First-principles data

bare h-La2O3(0001), surface O atom (bonded to O and 4 La; 2.1 Å below the adsorbate-free surface's top heavy atom) beside reacted SF6 (split into F4S (on La) and 2 × F (on La)), surface coverage 0.83 nm⁻²
functional: r2SCAN ΔSCF on r2SCAN+rVV10 geometries
remark: its lab check passed, but had no case like this; the substrate's O line converged slowly; other products may be lower
ΔBE_initial(O 1s) vs. substrate peak: 2.68 eV